{"formula": "Li17In21O40", "sg": "P1", "xc": "r2SCAN meta-GGA", "volume [Å³ per atom]": 11.3}
{"formula": "orthorhombic PdRuSbTe3 (010) surface", "sg": "Pca21, orthorhombic", "xc": "r2SCAN+rVV10", "surface energy [J/m²]": 0.79}